1. PZT 50/50 in P4/mmm, under an applied pressure of 5 GPa: GGA-PBE theoretical E_gap 2.27 eV
2. InGaScAlO6 in R3, uniaxial strain ε = +1.5% along [0001]: GGA-PBE theoretical smallest valence-to-conduction band gap at the same k-point 2.838 eV